amorphous InGaZnO4 of low density (5.24 g/cm³), O atom (neighbours Ga at 1.79 Å (which has 4 O), Ga at 1.79 Å (4 O); 2.98 Å from the defect) at an O vacancy (charge +2; the missing O was bonded to 2 In and 2 Zn; nearest metals Zn at 2.3 Å, Zn at 3.1 Å, In at 3.1 Å and In at 3.2 Å), 1 eV broadening, energy scale calibrated to ZnO's measured peak | LAK with a full core hole on r2SCAN geometries (remark: such values missed their lab check; a learned potential made the glass) | onset of the O K-edge absorption (where the cross-section reaches 0.25 Mb) 531.41 eV | centroid of the O K-edge absorption (over 528 to 548 eV) 538.32 eV | peak energy of the O K-edge absorption (1st of 4 peaks) 534.9 eV | peak energy of the O K-edge absorption (2nd of 4 peaks) 536.9 eV | peak energy of the O K-edge absorption (3rd of 4 peaks) 540.8 eV | peak energy of the O K-edge absorption (4th of 4 peaks) 543.1 eV
amorphous In-Ga-Zn-O (In:Ga:Zn = 10:1:1), O atom (neighbours Zn at 2.02 Å (which has 5 O), In at 2.12 Å (5 O), In at 2.19 Å (6 O), In at 2.23 Å (6 O); 2.54 Å from the defect) at an O vacancy (charge 0; the missing O was bonded to 4 In; nearest metals In at 1.7 Å, In at 2.3 Å, In at 2.6 Å, In at 2.7 Å and Ga at 3.4 Å), 1 eV broadening, energy scale calibrated to ZnO's measured peak | r2SCAN with half a core hole (remark: such values missed their lab check; a learned potential made the glass; it may ionize in a larger cell) | onset of the O K-edge absorption (where the cross-section reaches 0.25 Mb) 531.05 eV | centroid of the O K-edge absorption (over 528 to 548 eV) 538.39 eV | peak energy of the O K-edge absorption (1st of 2 peaks) 534.8 eV | peak energy of the O K-edge absorption (2nd of 2 peaks) 539.8 eV
amorphous In-Ga-Zn-O (In:Ga:Zn = 1:1:4), O atom (neighbours Ga at 1.81 Å (which has 4 O), Zn at 1.94 Å (4 O), Ga at 1.98 Å (4 O); 2.94 Å from the defect) at an O vacancy (charge 0; the missing O was bonded to 1 In, 1 Ga and 2 Zn; nearest metals Ga at 1.6 Å, Zn at 1.7 Å, In at 2.4 Å, Zn at 2.6 Å and Zn at 3.3 Å), 1 eV broadening, energy scale calibrated to ZnO's measured peak | r2SCAN with half a core hole (remark: such values missed their lab check; a learned potential made the glass) | onset of the O K-edge absorption (where the cross-section reaches 0.25 Mb) 531.60 eV | centroid of the O K-edge absorption (over 528 to 548 eV) 539.07 eV | peak energy of the O K-edge absorption (1st of 3 peaks) 533.8 eV | peak energy of the O K-edge absorption (2nd of 3 peaks) 537.7 eV | peak energy of the O K-edge absorption (3rd of 3 peaks) 545.3 eV
amorphous In-Ga-Zn-O (In:Ga:Zn = 1:2:1), O atom (neighbours Ga at 1.82 Å (which has 4 O), Ga at 1.89 Å (5 O), In at 2.09 Å (5 O); 2.66 Å from the defect) at an O vacancy (charge 0; the missing O was bonded to 1 In, 2 Ga and 1 Zn; nearest metals Ga at 1.6 Å, In at 1.7 Å, Ga at 2.5 Å, Zn at 2.6 Å and In at 3.8 Å), 1 eV broadening, energy scale calibrated to ZnO's measured peak | LAK with a full core hole on r2SCAN geometries (remark: such values missed their lab check; a learned potential made the glass) | onset of the O K-edge absorption (where the cross-section reaches 0.25 Mb) 532.26 eV | centroid of the O K-edge absorption (over 528 to 548 eV) 538.82 eV | peak energy of the O K-edge absorption (1st of 3 peaks) 534.2 eV | peak energy of the O K-edge absorption (2nd of 3 peaks) 537.7 eV | peak energy of the O K-edge absorption (3rd of 3 peaks) 540.2 eV